Simulation summary

When Ga<sub>4</sub>Te<sub>3</sub>Se<sub>3</sub> in P1 is calculated with OFR2, the mixing energy relative to Ga<sub>2</sub>Se<sub>3</sub> and Ga<sub>2</sub>Te<sub>3</sub> in the Cc structure is 4.722 meV atom⁻¹.